## Mg3Y2Zr (#123)
GGA-PBEsol results
volume: 25 Å³/atom

## CuAl6Si2 (#189)
HSE results
density of states within about 0.2 eV of the Fermi level: 0.319 states/eV per atom